DFT results

crystal; space group; functional; result
NiGe2; Cmce; DFT-r2SCAN; "highest mode slope 4.5 cm-1/GPa; highest mode Gruneisen parameter 2.11; least Gruneisen parameter of modes from 50 cm-1 1.3; bulk modulus 123 GPa"
double perovskite Sr₂YSbO₆; -; DFT-r2SCAN; "highest mode slope 6.5 cm-1/GPa; highest mode Gruneisen parameter 1.27; least Gruneisen parameter of modes from 50 cm-1 0.3; bulk modulus 145 GPa"
Bi₃Se₄; R3̄m; r2SCAN+rVV10; "highest mode slope 1.1 cm-1/GPa; highest mode Gruneisen parameter 0.20; bulk modulus 31 GPa"
CuAu₃; Pm3̄m; DFT-r2SCAN; "highest mode slope 3.0 cm-1/GPa; highest mode Gruneisen parameter 2.90; least Gruneisen parameter of modes from 50 cm-1 2.9; bulk modulus 155 GPa"
Ba3(BO3)As; P63/mmc; DFT-r2SCAN; "highest mode slope 7.6 cm-1/GPa; highest mode Gruneisen parameter 0.29; least Gruneisen parameter of modes from 50 cm-1 -0.1; bulk modulus 46 GPa"
AgSe2; Pnnm; DFT-r2SCAN; "highest mode slope 2.6 cm-1/GPa; highest mode Gruneisen parameter 0.51; least Gruneisen parameter of modes from 50 cm-1 0.34; bulk modulus 56 GPa"
Nb₂F₅; Im3̄m; DFT-r2SCAN; "highest mode slope 2.6 cm-1/GPa; highest mode Gruneisen parameter 0.33; least Gruneisen parameter of modes from 50 cm-1 -0.9; bulk modulus 75 GPa"
Fe₆GaSi; P4/mmm; DFT-r2SCAN; "highest mode slope 3.4 cm-1/GPa; highest mode Gruneisen parameter 1.68; least Gruneisen parameter of modes from 50 cm-1 1.39; bulk modulus 172 GPa"
Ba3MgPt2O9; P63/mmc; DFT-r2SCAN; "highest mode slope 8.0 cm-1/GPa; highest mode Gruneisen parameter 1.27; least Gruneisen parameter of modes from 50 cm-1 0.2; bulk modulus 114 GPa"
2H-Ge₀.₅Si₀.₅; -; DFT-r2SCAN; "highest mode slope 4.7 cm-1/GPa; highest mode Gruneisen parameter 0.96; least Gruneisen parameter of modes from 50 cm-1 -1.3; bulk modulus 84 GPa"
GdRu₂B₂; Fddd; DFT-r2SCAN; "highest mode slope 6.6 cm-1/GPa; highest mode Gruneisen parameter 1.58; least Gruneisen parameter of modes from 50 cm-1 -2.3; bulk modulus 188 GPa"
MgCd₂Se₂S; Cmc2₁; r2SCAN+rVV10; "highest mode slope 12.8 cm-1/GPa; highest mode Gruneisen parameter 2.02; least Gruneisen parameter of modes from 50 cm-1 -1.0; bulk modulus 56 GPa"